Computed values

With r2SCAN+SOC, we obtain for Ag3 Ga1 Mg1 Zn1 (space group No. 11) (remark: doubtful: it includes the strain energy of another functional's geometry) an E_f of -0.05 eV per atom. Calculations on Ag3 Fr3 Sb2 (space group No. 166) with PET-MAD-S 1.6 (machine-learned potential) yield an E_f of -0.35 eV per atom. Calculations on Hf₂TlC MAX phase with PET-OMAD-S (machine-learned potential) yield an E_f of -0.71 eV per atom. Calculations on CaTiN2 (space group Pmmn) with PBEsol yield an E_f of -1.53 eV per atom. Calculations on Cr3 Rh4 (space group No. 139) with PBEsol yield an E_f of -0.03 eV per atom. With SCAN, we obtain for Y2Ag2ZrTiS8 (space group C2/m) an E_f of -1.61 eV per atom. With r2SCAN, we obtain for Ag1 Cu3 Ga4 O8 (space group No. 166) an E_f of -1.48 eV per atom. With vdW-DF-cx, we obtain for Bi2 In1 Pd4 Sb1 (space group No. 44) (remark: doubtful: it includes the strain energy of another functional's geometry) an E_f of -0.31 eV per atom.